## (001) ordered Ni$_{2}$Ge$_{0.5}$Si$_{0.5}$ surface (Pnma), NM calculation
DFT-r2SCAN results
surface formation energy: 1.83 J m-2